Fe3N [C2221], (110) surface, ending in Fe over FeN by r2SCAN meta-GGA → mean in-plane tensile surface stress -0.1 N/m